Simulation summary

When Ag4Ge2S4TeSe in Cm is calculated with PET-OMat-S (machine-learned potential), the shear modulus (Hill average) is 14.22 GPa, the Young's modulus (Hill average) is 38.76 GPa, the highest zone-centre vibration of the computed cell is 374.5 cm⁻¹, the energy of mixing from Ag2GeS2Se and Ag2GeS2Te in the Cmc21 structure is 2.827 meV/atom, the Poisson's ratio (Hill average) is 0.363 and the longitudinal speed of sound in a polycrystal is 3.623 km/s.
When Ti2TaW2Mo4 in C2/m is calculated with EAM (force field), the shear modulus (Hill average) is 102.9 GPa, the Young's modulus (Hill average) is 267.3 GPa, the Poisson's ratio (Hill average) is 0.299, the longitudinal speed of sound in a polycrystal is 5.544 km/s, the transverse speed of sound in a polycrystal is 2.970 km/s and the elastic Debye temperature is 389.8 K.
We ran PET-OMat-S (machine-learned potential) on Cu2HgSiS3Se in Cm and found that its shear modulus (Hill average) is 26.16 GPa, its Young's modulus (Hill average) is 69.53 GPa, its Poisson's ratio (Hill average) is 0.329, its longitudinal speed of sound in a polycrystal is 4.366 km/s, its transverse speed of sound in a polycrystal is 2.205 km/s and its elastic Debye temperature is 269.0 K.
We ran PET-OMat-S (machine-learned potential) on CrNiMo2B2 in Pnc2 and found that its shear modulus (Hill average) is 119.8 GPa, its Young's modulus (Hill average) is 311.2 GPa, its highest zone-centre vibration of the computed cell is 622.5 cm⁻¹, its energy of mixing from CrMoB and NiMoB in the P4/nbm structure is 47.67 meV/atom, its Poisson's ratio (Hill average) is 0.299 and its longitudinal speed of sound in a polycrystal is 7.061 km/s.
When Y2Ni6AlTl3 in C2/m is calculated with PET-OMat-S (machine-learned potential), the shear modulus (Hill average) is 43.05 GPa, the Young's modulus (Hill average) is 113.7 GPa, the highest zone-centre vibration of the computed cell is 360.1 cm⁻¹, the energy of mixing from YNi3Al2 and YNi3Tl2 in the Cmmm structure is 6.417 meV/atom, the Poisson's ratio (Hill average) is 0.320 and the longitudinal speed of sound in a polycrystal is 4.176 km/s.
We ran PET-OMat-S (machine-learned potential) on Hf8C2N3 in C2/m and found that its shear modulus (Hill average) is 102.3 GPa, its Young's modulus (Hill average) is 257.3 GPa, its Poisson's ratio (Hill average) is 0.258, its longitudinal speed of sound in a polycrystal is 4.911 km/s, its transverse speed of sound in a polycrystal is 2.803 km/s and its elastic Debye temperature is 378.9 K.
When SnSiO4 in P6_3 is calculated with rigid-ion Morse (force field) (remark: doubtful), the shear modulus (Hill average) is 23.58 GPa, the Young's modulus (Hill average) is 65.47 GPa, the highest zone-centre vibration of the computed cell is 1031 cm⁻¹, the Poisson's ratio (Hill average) is 0.388, the longitudinal speed of sound in a polycrystal is 7.058 km/s and the transverse speed of sound in a polycrystal is 3.018 km/s.
We ran MACE-MPA-0 (machine-learned potential) on CaNi4Ge6 in I-42m and found that its shear modulus (Hill average) is 35.59 GPa, its Young's modulus (Hill average) is 95.46 GPa, its elastic constant C11 is 161.7 GPa, its elastic constant C12 is 54.39 GPa, its elastic constant C13 is 73.88 GPa and its elastic constant C33 is 177.4 GPa.
When InB2P2As in P3m1 is calculated with PET-OMAD-S (machine-learned potential), the shear modulus (Hill average) is 51.84 GPa, the Young's modulus (Hill average) is 132.5 GPa, the elastic constant C11 is 149.8 GPa, the elastic constant C12 is 48.49 GPa, the elastic constant C13 is 73.97 GPa and the elastic constant C33 is 234.5 GPa.
When CaY4Pt5 in P4/mmm is calculated with PET-OMAD-S (machine-learned potential), the shear modulus (Hill average) is 37.99 GPa, the Young's modulus (Hill average) is 101.0 GPa, the elastic constant C11 is 146.1 GPa, the elastic constant C12 is 78.28 GPa, the elastic constant C13 is 74.29 GPa and the elastic constant C33 is 143.1 GPa.
When Sc2TaNbGe2 in P-4m2 is calculated with MACE-MPA-0 (machine-learned potential) (remark: doubtful: the cell is unstable against strain in DFT), the shear modulus (Hill average) is 32.22 GPa, the Young's modulus (Hill average) is 88.54 GPa, the elastic constant C11 is 158.9 GPa, the elastic constant C12 is 157.8 GPa, the elastic constant C13 is 57.08 GPa and the elastic constant C33 is 199.1 GPa.
We ran PET-MAD-S 1.6 (machine-learned potential) on Ga2AlB5N8 in R3m and found that its shear modulus (Hill average) is 174.0 GPa, its Young's modulus (Hill average) is 432.9 GPa, its elastic constant C11 is 502.9 GPa, its elastic constant C12 is 170.3 GPa, its elastic constant C13 is 108.8 GPa and its elastic constant C33 is 780.1 GPa.